Calculated properties

According to TASK on r²SCAN geometries, H-substituted SnO$_{2}$ (P42/mnm, O-site dopant fraction x = 3.12%, N_H = 1.7×10²¹ cm⁻³) (periodic array of neutral dopants, at the undoped r2SCAN lattice, no spin-orbit coupling) (remark: not checked against measurements; the Fermi level is uncertain) has a height of the Fermi level above the conduction band bottom of 0.983 eV.
At the HSE06 on r²SCAN geometries level, a Zn atom (bonded to 5 O at 1.99 to 2.24 Å) in amorphous InGaZnO_x (In/Ga/Zn molar ratio 1/1/2) (defect-free, quenched sample 6) (remark: such values missed their lab check; a learned potential made the glass) shows an electric quadrupole interaction constant C_Q(⁶⁷Zn) of -19.2 MHz.
At the r²SCAN ΔSCF on HSE06 geometries level, an O atom (bonded to 4 Al at 1.80 to 2.04 Å; 4.4 Å from the defect's centre; 4.1 Å into the amorphous Al2O3 from the interface) at an O vacancy (charge +2; 3.1 Å into the amorphous Al2O3 from the interface) in a stack of non-crystalline ZrO$_{2}$ layer over a non-crystalline Al$_{2}$O$_{3}$ underlayer (remark: atoms' shifts narrowly missed their lab check; one small model of the interface; includes a wider rearrangement of the stack; atoms move off their sites; the defect has rebonded away from its first site; includes this model's interface dipole; not converged with the cell's size) shows an O 1s binding energy shift relative to the average inside the defect-free amorphous ZrO$_{2}$ of 2.23 eV.
According to optB88-vdW//rev-vdW-DF2, the reaction Sc(Me-amd)Cp2* → Sc(CH3NC(CH3)NCH2)Cp2* + H* on Al/Sc-terminated Al3Sc(111) (Me-amd: N,N'-dimethylacetamidinate) (remark: this method puts whole depositions too far uphill) has a surface reaction energy ΔE, each adsorbate in its own cell of -0.18 eV.
According to rev-vdW-DF2, I in place of one Si atom 2.1 Å below the Sc-terminated ScSi(010) surface (axes c < a < b) has a vertical position of I above the clean surface's outermost atoms of -2.30 angstrom, an off-site relaxation distance of iodine of 0.23 angstrom, a shortest I–Sc distance of 2.72 angstrom, a shortest I–Si distance of 3.13 angstrom, a Bader net atomic charge Q(I) of -0.99 e and a maximal displacement magnitude among host atoms of 0.56 angstrom.
At the DFT-r2SCAN level, the complex formed by hydrogen in an interstitial position and a vacancy on the oxygen sublattice (H$_\text{i}$–V$_\text{O}$) in baddeleyite (zirconium(IV) oxide) (charge +1, on the O site with 3 Zr at 2.05 to 2.16 Å) (remark: the H fills the vacancy) shows a Bader partial charge q on one zirconium atom lying 2.1 Å from the defect center of 2.60 e, an average Bader charge of 2 Zr atoms 2.2 Å from the defect center of 2.62 e, a Bader partial charge q on one oxygen atom lying 2.4 Å from the defect center of -1.36 e, a Bader partial charge q on one oxygen atom lying 2.5 Å from the defect center of -1.30 e, an average Bader charge of 2 O atoms 2.7 Å from the defect center of -1.31 e and an average Bader charge of 2 O atoms 2.8 Å from the defect center of -1.30 e.
At the DFT-r2SCAN level, an In atom (bonded to 6 O; 2.94 Å from the defect) at interstitial H (charge -1; as H on metal; nearest metals Zn at 1.5 Å, Ga at 2.5 Å, Ga at 2.7 Å, In at 2.9 Å and Ga at 3.0 Å) in amorphous InGaZnO$_{4}$ generated with a cooling rate of 3 K/ps (remark: such values missed their lab check, which had only other elements; a learned potential made the glass; usually not the lowest form at this charge; includes a lasting rearrangement of the glass) shows a ¹¹⁵In NQCC (C_Q) of 218 MHz and an electric field gradient asymmetry parameter of 0.57.
According to r²SCAN+rVV10, the reaction Sc* + TMEDA(g) → Sc(TMEDA)* (TMEDA = tetramethylethylenediamine) at a top Sc atom (originally bonded to 5 F) on ScF3(100) at its fivefold site (1.62 nm² cell) (remark: not checked against measurements) has a ligand uptake energy (negative = exothermic) of -2.25 eV.